Calculated properties

Compound, Symmetry, Method, Result
NaBaAgHfS4, "P-42c, No. 112", hybrid DFT (HSE06), density ρ 4.595 g/cm3; average nearest-neighbor distance 2.571 Å; lattice constant a 7.069 Å; lattice parameter c 8.316 Å
AgScS2, P3m1, r²SCAN+rVV10, electron band mass 0.88 m₀